DFT results

| Crystal | Case | Method | Remark | Result |
|---|---|---|---|---|
| body-centred cubic Mo(110) / O / body-centred cubic Mo(110) stack with O at 44.5 × 10¹⁴ cm⁻² | listed in order from bottom to top, close-packed rows aligned in plane | r²SCAN | an idealized interface; a lower structure may exist | mean Bader charge of the interlayer's O atoms -1.11 e; shortest O-Mo distance 1.77 Å |
| hcp Ru(0001) / 3.5 O atoms nm⁻² / hcp Ru(0001) | listed in order from bottom to top, close-packed rows aligned in plane | r²SCAN | an idealized interface | mean Bader charge of the interlayer's O atoms -0.87 e; shortest O-Ru distance 1.94 Å |
| CsCl-type RuAl(110)/14.3 O atoms per nm²/CsCl-type RuAl(110) junction | listed in order from bottom to top, close-packed rows aligned in plane | r²SCAN | an idealized interface; a lower structure may exist | mean Bader charge of the interlayer's O atoms -1.75 e; shortest O-Al distance 1.79 Å; shortest O-Ru distance 2.99 Å |
| the C54 TiSi2(001) / 3.4 O atoms per nm² / C54 TiSi2(001) junction | listed from the bottom up, close-packed rows parallel, with a the shortest axis and c the longest | r²SCAN | an idealized interface | mean Bader charge of the interlayer's O atoms -1.68 e; shortest O-Si distance 1.72 Å; shortest O-Ti distance 1.95 Å |
| C40-NbSi<sub>2</sub>(0001)/O (3.3 nm⁻²)/C40-NbSi<sub>2</sub>(0001) structure | listed in order from bottom to top, close-packed rows aligned in plane | r²SCAN | an idealized interface; a lower structure may exist | mean Bader charge of the interlayer's O atoms -1.67 e; shortest O-Si distance 1.69 Å; shortest O-Nb distance 2.09 Å |
| bcc Mo(110)/O (7.8 at./nm²)/fcc Cu(111) stack | listed bottom to top, common cell with 11:14 surface unit cells, peak strain 1.7%, successive crystals' close-packed directions rotated 4° | r²SCAN | an idealized interface | mean Bader charge of the interlayer's O atoms -1.14 e; shortest O-Cu distance 1.91 Å; shortest O-Mo distance 2.00 Å |
| the hcp Ru(0001) / 14.3 O atoms per nm² / CsCl-type RuAl(110) junction | listed from the bottom up, matched at 15:8 surface cells, strained by up to 2%, close-packed rows parallel | r²SCAN | an idealized interface; a lower structure may exist | mean Bader charge of the interlayer's O atoms -1.64 e; shortest O-Al distance 1.78 Å; shortest O-Ru distance 2.07 Å |
| contact between two silicon-terminated (111) faces of fluorite-phase CoSi<sub>2</sub> with 8.2 oxygen atoms per square nanometer in between | layers listed bottom to top, parallel close-packed rows, the two electrodes aligned | r²SCAN | an idealized interface; a lower structure may exist | mean Bader charge of the interlayer's O atoms -1.69 e; shortest O-Si distance 1.64 Å; shortest O-Co distance 2.08 Å |
| fcc Cu(111) junction with an O areal density of 3 × 10¹⁸ m⁻² between the two Cu leads | layers from bottom to top, close-packed rows in parallel, the two leads related by a twin | r²SCAN | an idealized interface | mean Bader charge of the interlayer's O atoms -1.09 e; shortest O-Cu distance 1.93 Å |
| the bcc Mo(110) / about 7 Å of melt-quenched MoO2 / bcc W(110) junction | the lowest in energy of 3 small samples, listed from the bottom up, strained by up to 0.3%, close-packed rows parallel | r²SCAN | a learned potential made the glass; the film has reacted with the leads | mean Bader charge of the interlayer's O atoms -1.13 e; mean Bader charge of the interlayer's Mo atoms 1.57 e |
| Os<sub>2</sub>Al<sub>3</sub>-type Ru<sub>2</sub>Al<sub>3</sub>(110)/3.2 O atoms per nm²/Os<sub>2</sub>Al<sub>3</sub>-type Ru<sub>2</sub>Al<sub>3</sub>(110) junction | listed in order from bottom to top, close-packed rows aligned in plane | r²SCAN | an idealized interface | mean Bader charge of the interlayer's O atoms -1.73 e; shortest O-Al distance 1.74 Å; shortest O-Ru distance 2.03 Å |